Relaxed structures from a DFT study of N on O's site near the interface of amorphous HfO2 on amorphous InGaZn4O7

They can include metastable forms and reference structures, such as a clean host or a free molecule. Learned potentials proposed many of the starting structures, and made any amorphous part.

A periodic cell (Ga22Hf80In22NO313Zn88, net moment 1 μB), relaxed in HSE06:
526
Lattice="11 11 0 -11 11 0 0 0 26.5684" pbc="T T T"
O 4.401 8.587 0.025
O -6.602 8.561 0.109
O 2.941 6.435 0.629
O -0.071 7.086 0.554
O 2.934 17.428 0.602
O -0.062 18.104 0.565
In 1.483 2.516 0.84
In 1.506 13.528 0.832
O -4.245 8.947 0.93
O 6.75 8.97 0.914
O -1.297 9.486 0.906
O -1.287 20.494 0.909
Zn -3.666 7.087 1.113
Zn 0.131 10.782 1.092
Zn -3.686 18.104 1.113
Zn 0.144 21.799 1.072
O -4.848 5.534 1.319
Zn 2.863 8.357 1.335
O -4.837 16.529 1.332
O 1.27 4.47 1.449
Zn -8.15 8.346 1.387
O -9.141 9.954 1.424
O 1.882 9.97 1.355
Zn -5.131 12.763 1.444
Zn 5.892 12.782 1.401
O 1.217 15.472 1.411
O -5.854 10.945 1.525
O 5.153 10.969 1.472
In -3.04 10.489 1.582
In 7.972 10.506 1.562
Zn 4.403 6.004 1.948
O -0.134 1.587 2.026
O -0.129 12.586 2.018
Zn 4.402 17.03 1.953
Zn 3.316 11.059 2.12
Zn -0.844 7.895 2.189
Zn -7.699 11.049 2.157
Zn -0.844 18.903 2.2
O -3.184 12.416 2.289
O 7.816 12.426 2.276
O 2.631 12.864 2.449
Zn -5.487 9.129 2.513
Zn 5.523 9.181 2.492
O -8.38 12.863 2.47
O -5.597 14.209 2.623
O 5.416 14.193 2.61
O -2.113 4.115 2.693
Zn -4.092 4.361 2.705
O -2.112 15.105 2.7
Zn -4.088 15.355 2.717
Ga -1.704 2.355 2.762
O -2.582 7.227 2.796
O 4.219 7.825 2.799
Ga -1.703 13.344 2.768
O -2.59 18.229 2.789
O -6.813 7.799 2.859
Zn 1.467 5.172 3.196
Zn 1.451 16.163 3.157
O 3.448 5.445 3.616
O -3.971 9.937 3.584
O 7.034 9.96 3.573
O 3.433 16.407 3.579
Zn 0.979 1.85 3.723
O 0.11 6.497 3.67
Zn 0.981 12.841 3.709
In -7.271 14.205 3.745
In 3.734 14.213 3.725
O 0.101 17.493 3.664
O -0.731 9.162 3.927
O -0.755 20.157 3.933
O -7.045 10.58 4.019
O 3.977 10.564 3.977
In -1.969 5.689 4.135
In -1.971 16.691 4.131
O 1.725 3.536 4.428
Zn -2.798 8.657 4.432
Zn 8.192 8.657 4.413
Zn -5.245 11.192 4.422
Zn 5.765 11.236 4.398
O 1.713 14.528 4.397
O -1.05 1.873 4.5
Ga 3.664 7.11 4.513
O -1.045 12.864 4.504
O -3.925 4.871 4.626
O 2.196 8.345 4.605
O -3.918 15.869 4.639
Ga 3.586 18.027 4.6
O 2.168 19.35 4.589
Zn -0.873 10.93 4.734
Zn 10.127 10.937 4.724
Ga 0.405 7.937 4.787
Ga 0.389 18.936 4.784
O 4.988 13.076 5.049
O -9.74 11.301 5.101
O 1.285 11.31 5.091
O -6.002 13.068 5.059
Ga -8.282 10.022 5.184
Ga 2.742 10.038 5.171
Zn -4.651 14.357 5.506
Zn 6.35 14.361 5.503
O -2.738 7.181 5.678
O -5.974 7.384 5.688
O 5.055 7.413 5.66
O -2.732 18.187 5.671
Zn 1.022 4.664 5.926
O -0.978 4.944 5.866
Zn 1.037 15.679 5.879
O -0.968 15.95 5.861
Zn -1.446 3.046 6.101
Zn -4.496 6.147 6.075
O -2.114 10.412 6.12
O 8.89 10.429 6.12
Zn -1.445 14.05 6.099
Zn -4.493 17.145 6.086
O 2.376 17.077 6.217
O 2.302 6.048 6.37
O -5.013 10.824 6.407
O 6.005 10.866 6.382
O 0.052 7.928 6.58
Ga 1.186 12.348 6.649
O 0.079 18.925 6.589
Ga 1.182 1.326 6.666
O -3.242 13.41 6.743
O 7.757 13.424 6.745
Zn -5.697 8.939 6.834
Zn 5.348 8.994 6.758
Zn -6.333 12.295 6.789
Zn 4.664 12.315 6.788
O 0.452 2.968 6.93
O -7.738 9.486 6.9
O 3.331 9.56 6.877
O 0.463 13.993 6.911
O -5.648 15.525 6.906
O 5.355 15.513 6.898
Ga -3.338 11.494 6.951
Ga 7.675 11.518 6.951
In -1.553 6.558 7.329
In -1.548 17.56 7.321
Zn -0.832 9.564 7.375
O -8.151 12.107 7.414
O 2.843 12.154 7.422
Zn -0.836 20.562 7.353
Zn 3.683 5.28 7.503
Zn 3.705 16.323 7.466
Zn 2.005 18.671 7.548
Zn 1.914 7.582 7.619
O 0.118 0.27 7.732
O 0.118 11.29 7.711
O -3.372 5.531 8.006
O -3.369 16.524 7.999
O -4.725 8.327 8.427
O 6.324 8.342 8.358
In -4.426 14.66 8.434
In 6.573 14.683 8.442
Ga -8.334 10.447 8.505
Ga 2.668 10.458 8.471
O -5.758 13.018 8.519
O 5.234 13.044 8.517
Zn 0.644 3.885 8.723
O -0.31 5.58 8.729
Zn 0.637 14.895 8.708
O -0.325 16.581 8.732
O -1.642 19.392 8.736
O -1.619 8.391 8.759
O 1.462 9.083 8.834
O -3.309 11.248 8.758
O 7.682 11.265 8.759
O 3.491 17.882 8.773
O 2.609 4.135 8.926
O 3.487 6.891 8.886
O 2.596 15.158 8.921
O 1.467 20.077 8.882
Zn -7.674 13.349 9.229
Zn 3.311 13.366 9.218
Ga 0.259 11.925 9.442
Ga 0.254 0.918 9.459
Zn 4.625 8.355 9.475
In -4.255 6.496 9.619
O -6.809 10.241 9.639
O 4.194 10.256 9.606
Zn -5.251 11.516 9.623
Zn 5.738 11.549 9.615
In -4.256 17.456 9.619
Zn -6.432 8.306 9.68
O -0.311 2.588 9.816
In -3.295 9.344 9.835
In 7.671 9.35 9.808
O -8.946 11.787 9.839
O 2.054 11.768 9.839
O -0.305 13.594 9.806
O -5.64 15.897 10.043
O 5.359 15.939 10.062
In -0.122 19.934 10.25
In -0.064 8.948 10.299
O -0.873 10.891 10.39
O 10.108 10.875 10.385
Zn -2.725 12.36 10.43
Zn 8.247 12.36 10.447
O -3.618 14.129 10.404
O 7.356 14.133 10.417
In 3.306 16.554 10.427
In 3.312 5.504 10.467
Ga -0.71 5.932 10.463
Ga -0.724 16.924 10.463
O -2.554 6.122 10.874
O -4.774 8.046 10.937
O 6.064 7.983 10.856
O -2.566 17.113 10.888
O 0.547 7.13 11.052
O -4.065 11.009 11.107
O 6.89 10.995 11.097
O -6.915 13.102 11.061
O 4.06 13.121 11.057
O 0.474 18.158 11.088
Zn -5.414 14.354 11.377
Zn 5.56 14.38 11.38
O -2.008 8.874 11.499
In 3.34 10.993 11.545
O -2.088 19.874 11.482
Zn -2.568 4.281 11.634
O -7.263 7.324 11.593
In -7.659 11.018 11.56
Zn -2.551 15.262 11.636
O -0.567 4.566 11.712
O -0.533 15.563 11.707
Zn -0.233 2.637 11.773
Zn -0.233 13.625 11.767
O 1.61 9.814 11.94
O -9.41 9.908 11.979
O 2.307 4.616 12.089
O 3.721 6.904 12.091
Zn 2.023 19.044 12.115
Zn 2.063 7.96 12.17
Zn 9.441 10.618 12.243
O 2.422 15.726 12.152
Zn -1.561 10.634 12.251
O -1.91 12.616 12.309
O 9.086 12.599 12.296
Zn -8.243 13.695 12.42
Zn 2.75 13.718 12.392
Zn -2.718 7.401 12.528
Ga 5.178 7.944 12.574
Ga -5.827 8.019 12.592
O 4.719 9.724 12.573
O -6.247 9.822 12.632
Zn -2.676 18.384 12.556
Zn 6.366 10.786 12.949
O 1.05 12.854 12.948
O 1.021 1.876 12.986
Zn -4.581 10.824 12.96
Zn 0.566 5.453 13.074
Zn 0.578 16.488 13.072
O -5.841 15.029 13.181
O 5.162 15.004 13.211
O -4.477 7.02 13.42
O 6.56 7.039 13.425
O 3.777 11.915 13.468
O -7.296 11.993 13.483
O -2.803 4.1 13.56
Zn 3.494 5.14 13.63
O -2.802 15.115 13.556
Zn -9.948 10.889 13.713
Zn 1.06 10.857 13.693
O 1.46 18.156 13.733
O 1.39 7.128 13.777
O -4.449 12.643 13.802
O 6.559 12.61 13.812
Zn 3.497 15.979 13.809
O -1.469 6.671 13.888
O -0.787 9.981 13.889
Ga -2.719 13.289 13.885
Ga 8.283 13.274 13.867
O -1.418 17.656 13.888
O -0.793 20.973 13.881
Zn -4.485 5.089 13.98
Zn -4.493 16.098 13.988
Zn -0.262 8.121 14.333
O -3.801 9.586 14.276
O 7.17 9.604 14.297
Zn -0.23 19.126 14.322
O 2.963 3.245 14.422
O 2.954 14.138 14.404
O -0.061 4.285 14.644
O -6.493 8.157 14.64
Zn 4.089 10.245 14.615
Zn -6.922 10.298 14.606
O -0.061 15.277 14.61
O 4.525 8.209 14.738
Hf 4.825 13.202 14.709
Hf -6.188 13.267 14.689
O -8.79 9.744 14.923
O 2.196 9.725 14.901
Hf 1.145 2.711 14.984
Hf 1.111 13.68 14.988
O -1.686 12.534 15.198
O 9.306 12.529 15.195
Hf -1.714 16.239 15.349
Hf -1.712 5.27 15.356
Hf 2.569 7.723 15.43
Hf -2.242 10.337 15.386
Hf 8.751 10.336 15.383
Hf 2.589 18.713 15.414
O 3.112 5.775 15.456
Hf -4.47 7.847 15.51
Hf 6.52 7.858 15.531
O 3.076 16.749 15.521
O -3.719 5.896 15.615
O 0.968 11.838 15.564
O -10.02 11.875 15.604
O -3.712 16.915 15.618
O -6.221 11.712 16.025
O -2.528 8.354 16.129
O 4.785 11.677 16.051
O -5.886 14.79 16.06
O 5.085 14.755 16.076
O 0.652 18.927 16.133
O -2.517 19.359 16.116
O -2.796 3.768 16.249
O 0.64 7.942 16.16
O -2.851 14.751 16.209
O -0.743 10 16.632
O -3.465 11.46 16.552
O 7.553 11.458 16.579
O -0.729 20.995 16.61
O 1.833 3.32 16.812
O 1.818 14.317 16.774
Hf -9.675 10.28 16.861
Hf 1.315 10.286 16.871
O -5.582 6.581 17.007
O 5.402 6.574 17.019
O -5.149 9.123 16.955
O 5.891 9.1 17.026
Hf 3.389 4.638 17.13
O -1.175 6.033 17.14
O -1.175 17.026 17.127
O -8.085 8.744 17.194
O 2.902 8.768 17.2
Hf 8.74 13.075 17.242
Hf 3.403 15.594 17.203
Hf -2.283 13.08 17.255
Hf -4.386 4.716 17.396
Hf -4.395 15.728 17.386
Hf -0.9 8.046 17.477
Hf -0.89 19.042 17.454
Hf -5.144 11.092 17.665
Hf 5.864 11.059 17.694
O -0.771 14.488 17.909
O 1.937 11.734 18.043
O -0.742 3.506 18.07
O -9.034 11.69 18.074
Hf -6.487 7.933 18.167
Hf 4.483 7.923 18.184
O -0.838 1.023 18.298
O 2.978 6.226 18.331
O -0.838 12.04 18.3
O -3.73 13.928 18.381
O 7.264 13.861 18.359
O 3.028 17.227 18.375
Hf 0.925 2.293 18.498
Hf 0.904 13.336 18.5
O -6.106 15.287 18.504
O 4.942 15.271 18.549
O 0.349 9.391 18.646
O 0.35 20.381 18.624
O -3.3 5.823 18.759
O -3.289 16.857 18.78
O -2.236 8.69 18.939
O -2.24 19.652 18.918
O -6.222 9.873 18.965
O 4.744 9.859 18.985
O 7.506 11.289 19.041
O -3.46 11.371 19.022
O 2.447 14.759 19.097
O 2.34 3.785 19.196
Hf -1.428 5.096 19.194
O -5.932 12.483 19.177
O 5.082 12.455 19.232
Hf -1.353 16.073 19.151
O 0.298 6.844 19.341
O 0.325 17.855 19.329
Hf -1.614 10.644 19.595
Hf 9.365 10.6 19.574
O -5.355 7.43 19.834
O 5.611 7.371 19.828
Hf 1.849 5.647 20.086
Hf -6.79 14.21 20.071
Hf 4.194 14.165 20.099
Hf 1.857 16.636 20.062
Hf -3.323 18.551 20.204
Hf -3.324 7.681 20.293
O 0.191 15.397 20.327
O -2.322 3.622 20.401
Hf 1.066 8.729 20.37
Hf -3.722 13.02 20.397
Hf 7.23 12.982 20.364
O -2.239 14.636 20.379
Hf 1.092 19.758 20.353
O 0.667 1.969 20.497
Hf -6.624 10.972 20.547
O 0.728 12.853 20.474
O -8.576 10.295 20.599
O 2.419 10.251 20.612
Hf 4.371 10.93 20.59
O -0.034 4.649 20.715
O 2.737 7.517 20.67
O 2.734 18.531 20.736
O -2.005 6.395 20.945
O 9.013 12.118 20.867
O -1.921 12.181 20.876
O -1.902 17.379 20.902
O -0.09 21.346 21.02
O -0.107 10.291 21.072
O -5.091 14.45 21.085
O 5.891 14.402 21.115
O 3.526 4.926 21.226
O -7.636 12.658 21.199
O -2.651 9.534 21.299
O 8.395 9.489 21.3
O 3.361 12.616 21.262
O 3.437 15.83 21.263
O -4.821 11.503 21.408
O 6.19 11.471 21.433
Hf -0.92 2.736 21.54
Hf -0.78 13.805 21.497
Hf 4.691 7.328 21.678
Hf -6.291 7.389 21.677
O -6.266 9.44 21.879
O 4.78 9.381 21.877
Hf 1.591 11.645 21.888
Hf -9.387 11.721 21.863
O 6.769 7.867 22.103
O -0.02 7.965 22.081
O 0.014 19.053 22.061
O -4.268 7.977 22.157
O 1.378 5.887 22.335
O 1.274 16.884 22.312
Hf -0.805 5.885 22.497
O -5.243 5.876 22.601
Hf 6.703 9.925 22.6
O 5.668 5.858 22.71
Hf -4.396 10.018 22.695
O -3.322 13.443 22.683
O 7.754 13.49 22.669
Hf -1.001 17.235 22.709
O 1.344 14.136 22.84
Hf -1.032 20.884 22.825
O -0.176 1.088 22.943
O 1.619 3.121 22.875
Hf -1.117 9.862 22.861
O -0.203 12.071 22.955
Hf -4.543 15.012 23.02
Hf 6.44 15.042 22.995
O -0.926 15.199 23.005
Hf 2.841 4.546 23.128
O -9.406 9.734 23.051
O 1.661 9.701 23.08
Hf 2.68 15.5 23.123
O -0.738 3.921 23.184
O 3.579 7.358 23.392
O 3.628 18.359 23.38
Hf 1.621 18.685 23.416
O -2.744 5.452 23.471
Hf 1.547 7.67 23.467
N -2.785 16.349 23.531
O -2.735 10.834 23.59
O 8.296 10.778 23.589
O -6.476 14.423 23.634
O 4.479 14.463 23.594
O -2.017 19.024 23.659
O -2.133 8.218 23.771
O -8.639 11.96 23.824
O 2.305 11.99 23.849
Hf -3.879 7.065 24.091
Hf -3.92 18.039 24.112
O -5.306 11.581 24.255
O 5.701 11.638 24.275
O 6.189 8.898 24.446
Hf 0.475 2.424 24.506
O -0.053 6.692 24.486
O -4.92 8.882 24.496
Hf -3.316 12.469 24.631
Hf 7.724 12.458 24.591
Hf 0.467 13.314 24.554
O 0.047 17.78 24.562
O 2.427 5.648 24.808
O -0.243 9.683 24.773
O 2.445 16.681 24.768
O -0.276 20.702 24.775
Zn -1.92 4.106 24.875
Hf -6.972 12.844 24.89
Hf 4.055 12.857 24.86
Zn -1.92 15.115 24.892
Hf -9.18 10.4 25.039
O -3.957 14.44 25.017
O 7.106 14.514 24.966
O -1.499 2.082 25.089
Hf 1.84 10.369 25.069
O -1.511 13.123 25.08
O -5.387 6.079 25.228
O 5.602 6.091 25.293
O 2.078 8.339 25.327
O 2.147 19.387 25.269
Hf -7.078 7.115 25.444
Hf 3.889 7.089 25.446
O 2.335 2.931 25.54
O 2.337 13.95 25.509
Hf -1.148 8.084 25.647
O -0.029 15.116 25.608
O -0.063 4.095 25.72
Hf -1.128 19.115 25.686
O -7.351 10.988 25.788
O 3.664 10.999 25.756
O -2.822 7.017 25.917
O -2.832 18.112 25.919
Hf 5.575 10.168 26.023
O 0.802 0.889 26.066
Hf -5.45 10.146 26.066
O 0.808 11.873 26.087
O -3.747 11.364 26.323
O 7.278 11.376 26.302
Zn -5.143 15.351 26.306
Zn 5.878 15.383 26.274
Hf 1.068 16.644 26.327
Hf 1.057 5.621 26.367
O 4.998 13.631 26.417
O -6.033 13.597 26.462
